Sr2Hg3ZnGa4 [P-4m2, #115] by PBEsol → calculated density 8.354 g/cc, avg. NN distance r_NN 2.800 Å, a-axis lattice constant 4.437 Å, length of lattice vector c 11.32 Å, average distance from the Hg site to the atoms in its nearest-neighbour shell 2.692 Å
Ti3FeTe6 [R-3, #148] by r2SCAN → B_0 57 GPa
Cd2Zn2SSe3 [P3m1, #156] by PET-OMAD-S (machine-learned potential) → second-order elastic constant C44 16.71 GPa, Poisson's ratio (Hill) 0.344, isotropic aggregate V_P 3.979 km s⁻¹, polycrystalline transverse sound velocity 1.938 km s⁻¹, θ_D from elastic constants 223.7 K
NaAlSiSe4 [I-4, #82] by PBEsol → cell volume per atom 25.5 Å^3/atom
Mn2InTaO6 [R3] by HISS → cell volume per atom 11.7 Å^3/atom
Mn2RuInN [P4/mmm, #123] by LDA → magnetic moment 0.50 Bohr magnetons per atom
NiCrF5 [C2/c] by HSE06 → magnetic moment 0.71 Bohr magnetons per atom
MgCdY6Sn4 [P4/mmm, #123] by PBEsol → cell volume per atom 25.7 Å^3/atom
Zr2N2Te [P-3m1, #164], ε_[11-20] = +1.5%, uniaxial by HSE06 → calculated band gap 0.00 eV
Ti2Zr2CN3 [R-3m, #166] by PET-MAD-S 1.6 (machine-learned potential) → ΔH_f -1.73 eV/atom
hexagonal InGaO3 [P63/mmc], +3.38% shear strain between [11-20] and [0001] by GW (G₀W₀@r²SCAN) → calculated band gap 3.31 eV; vs lab value: unstrained InGaO3 (β-Ga2O3 type, C2/m): band gap = 3.3 eV (approximate)
Ag2AlFeCl6I2 [P1, #1], ↑↓↑↓ spin stacking of (010) planes by r2SCAN → magnetic moment 0.00 Bohr magnetons per atom